- rhombohedral strontium nitride hydride (R-3m), at 300 K: DFT (r2SCAN) cutoff frequency for 50% of the phonon heat transport 58 cm⁻¹, cutoff frequency for 90% of the phonon heat transport 134 cm⁻¹
- orthorhombic molybdenum trioxide (Pna21), at 600 K: DFT (r2SCAN) cutoff frequency for 50% of the phonon heat transport 116 cm⁻¹, cutoff frequency for 90% of the phonon heat transport 694 cm⁻¹